SCAN predicts that SbVS4 (space group P3m1) has a magnetic moment of 0.18 μ_B/atom. DFT-PBE gives CTiW (space group Pna2_1) a cell volume per atom of 12.6 Å³/atom.